Simulation summary

At the LAK on r2SCAN geometries level, an In atom (bonded to 6 O at 2.14 to 2.42 Å) in a-InGaO (In:Ga = 1:2) (defect-free, quenched sample 8) (remark: such values missed their lab check, which had only other elements; a learned potential made the glass; the sign means little, as η is near 1) shows a nuclear quadrupole interaction constant C_Q(¹¹⁵In) of -168 MHz. According to DFT-r2SCAN, Hf on Ti's site in TiC (Fm-3m) (rich limits set by the pure elements or spontaneous vacancies, ignoring other compounds) (remark: not checked against measurements) has a Hf impurity formation energy in the Ti-rich limit, referenced to bulk Hf of -1.01 eV and a Hf impurity formation energy in the C-rich limit, referenced to bulk Hf of -1.81 eV. According to rev-vdW-DF2//r2SCAN+rVV10, the etch step (*Si)(*SiH)SiF2 + H2O2(g) → (*SiH)SiF2(OH) + *Si(OH) (H2O2 breaking the Si-Si back bond; once the site has reacted with 1 HF) on (110) surface of silicon with every outermost atom terminated by a single hydrogen atom (1.25 nm² cell) (remark: not checked against measurements) has a reactant adsorption energy (negative if bound) of -0.31 eV and a ΔE_rxn from isolated reactants to product of -5.53 eV. According to LC-ωPBE-D3(BJ)/SMD//B3LYP-D4, the aqueous cleavage of the Si-O bond of Si(OH)-O at a corner of the cage Si4O6, whose other corners bear H (a cluster model of SiO2) by water (helped by H3PO4) (3 further explicit waters, etchant at 1 mol/L, associative path) (remark: this method missed its lab check) has a ΔG(separated reactants → reactant complex) at 25 °C of 17.2 kJ mol⁻¹, a Gibbs free energy change at 25 °C from the separated reactants to transition state 1 (Si-O bond-forming step) of 50.0 kJ mol⁻¹, a Gibbs free energy change for forming the intermediate adduct from the separated reactants at 25 °C of 39.3 kJ mol⁻¹, a Gibbs free energy ΔG at 25 °C of the second transition state, involving cleavage of the Si–O bond and 2 hydrogen transfers, referenced to infinitely separated reactants of 56.0 kJ mol⁻¹ and a Gibbs energy ΔG of the post-reactive complex relative to the reactants at infinite separation (25 °C) of -36.9 kJ mol⁻¹. At the r2SCAN ΔSCF level, a Ga atom (neighbours O at 1.87, 1.88, 2.00 and 2.08 Å; H at 1.77 Å; nearest metal Ga at 2.87 Å; 1.77 Å from the defect) at an O vacancy holding two H (charge +2; as one H on metal and a hydroxyl; the missing O was bonded to 3 Ga; nearest metals Ga at 1.8 Å, Ga at 1.8 Å, Ga at 2.3 Å, Ga at 2.9 Å and Ga at 3.3 Å) in amorphous Ga₂O₃ (a-Ga₂O₃) (remark: not checked against measurements; a learned potential made the glass; without the cell's charged background, about 0.2 eV higher per unit of positive charge) shows a Ga 2p core-level binding energy shift relative to the Ga average in the defect-free film of 0.61 eV. According to PBEsol on r2SCAN geometries, gold diffusion by exchange with a vacancy in OsAl (Pm3̄m) (on Al's site, paired with a vacancy of Al) (remark: the same calculation in r2SCAN missed its lab check; a lower, disordered structure isn't counted; an upper bound) has a diffusion activation energy at constant vacancy concentration of 3.74 eV. At the r2SCAN+rVV10 level, the reaction Zr(dmae)2* + 2 F* → Zr vacancy + ZrF2(dmae)2(g) (dmae = 2-dimethylaminoethoxide) at a top Zr atom (originally bonded to 6 F; already out on the surface, 6.4 Å from its lattice site) on fluorinated m-ZrO₂(1̄11) with 18.0 F/nm² (in a rebuilt form of the surface, 1.33 nm² cell) (remark: not checked against measurements; includes a rearrangement of the surface; the surface has many rebuilt forms, and lower ones may exist; the surface is metastable, as it has a lower form) shows a desorption energy of the volatile etch product of 4.07 eV. At the rev-vdW-DF2 level, an ordered monolayer of the phosphonic acid C6H6F9O3P (R-PO(OH)2 → RPO3H* + ½ H2, R = 1H,1H,2H,2H-perfluorohexyl) on bare Al(111) (2.9 molecules per nm², 1 per cell) (remark: this kind of calculation missed its lab check; such changes were mostly too negative; a thicker slab binds a little more weakly) shows a work function difference (coated minus uncoated) of -0.39 eV. According to rev-vdW-DF2, an ordered monolayer of the phosphonic acid C8H19O3P (R-PO(OH)2 → RPO3H* + H*, R = octyl, H* on a surface anion) on uncoated MgO(100) substrate (4.55 molecules per nm², 2 per cell) (remark: this kind of calculation missed its lab check; such tilts were far too large; protons moved, so the layer isn't quite the equation's product; the molecules pull a cation off the surface, and may etch it) has an avg. tail tilt vs. surface normal of 38 degrees. At the DFT-r2SCAN level, an O atom (bonded to 2 In and 1 Ga; 3.09 Å from the defect) at an O vacancy (charge +2; the missing O was bonded to 3 Ga; nearest metals Ga at 2.2 Å, Ga at 2.5 Å, Ga at 2.6 Å, Ga at 2.8 Å and Ga at 3.1 Å) in a-InGaO (In:Ga = 2:1) (remark: not checked against measurements; a learned potential made the glass; the structure isn't a minimum in HSE06; without the cell's charged background, about 0.2 eV higher per unit of positive charge; with the core hole its sign may differ) shows an O 1s binding energy shift in the initial-state approximation, relative to the O mean in the pristine film of 0.54 eV and an initial-state chemical shift of the O 1s XPS binding energy from the same atom's defect-free value of 0.17 eV. At the r2SCAN+rVV10 level, the etch step (*N)2Si(OH)2 + H2O(g) → (*N)Si(OH)3 + *NH (H2O breaking the Si-N back bond; once the site has reacted with 1 H2O; the site also has a dative bond to *NH2) on β-Si3N4(0001) with 6.0 OH and 6.0 NH per nm² (1.50 nm² cell) (remark: the surface is metastable, as it has a lower form; so low a frequency is only rough) shows a lower limit on the imaginary-mode frequency ν_i at the saddle point of 169 1/cm. According to DD-r2SCAN, Cr on Si's site in Si2N2O (Cmc21) (net spin 3 μB at charge -1 and 4 μB at charge -2) (remark: such values missed their lab check) has a vertical photoluminescence energy for electron capture at charge -1 of 1.16 eV, a Franck-Condon photoionization energy for electron release from charge -2 of 3.26 eV, a vertical emission energy for radiative hole capture at charge state -2 of 4.79 eV and a vertical excitation energy from the VBM to the defect level, initial charge state -1 of 6.88 eV. According to r2SCAN+rVV10, Fe-doped layered hexagonal AlN (4.17% of cation sites, layers held flat) (stress-free, one quasi-random Al46Fe2N48 cell) has an effective coordination of Al atoms of 4.7, a mean bond length around Al of 1.946 Å, an effective coordination of Fe atoms of 4.8, a mean bond length around Fe of 2.012 Å, an effective coordination of N atoms of 4.7 and a mean bond length around N of 1.948 Å. According to DFT-HSE06, interstitial Ar in Bi3SbTe6 (R-3m) (an ordered alloy) (remark: a lower state may be missing; the carriers may be the host's own; a charge may not be stable; a further charge may be stable; this method missed its lab check) has a lowest thermodynamically stable charge state of 0.00 e. According to DFT-HSE06, a C atom (bonded to 3 C at 1.51 to 1.53 Å; 0.5 Å from the defect's centre; 3.4 Å into the 4H-SiC from the interface) at a Si vacancy (charge +2; 3.8 Å into the 4H-SiC from the interface) in a stack of SiO2 on 4H-SiC(11-20) (remark: one small model of the interface; atoms move off their sites) has an IAO partial charge on C in the ground state of 0.17 e. According to ωB97X-D3(BJ), the TS of the protolysis SiH₂Cl₂(g) + CH₃CH₂OH(g) → SiHCl₂OCH₂CH₃(g) + H₂(g) (singlet path) has a Si···H separation in the bond undergoing cleavage of 1.72 Å, a Si-H Mayer bond order (breaking bond) of 0.57, a H···O separation in the bond undergoing cleavage of 1.13 Å, a H-O Mayer bond order (breaking bond) of 0.50, a forming Si–O bond length of 1.78 Å and a Mayer's bond order for the nascent silicon-oxygen bond of 0.78.